* GePd2Pt2Si3 [Pm]: r2SCAN meta-GGA minimum first-shell coordination distance d_min of Pt 2.418 Å, distance from platinum to the furthest atom in its first coordination sphere 2.986 Å
* PtNi3Si4 [Pm]: DFT (PBE) minimum first-shell coordination distance d_min of Pt 2.387 Å, distance from platinum to the furthest atom in its first coordination sphere 2.797 Å